According to r2SCAN, Cr1 Si8 W3 (#21) has a mean atomic volume of 13 Å³ per atom.
According to r2SCAN, Fr1 Sc1 Te2 (#194) (remark: without LO-TO splitting) has a highest Γ-point phonon frequency of 240 cm-1.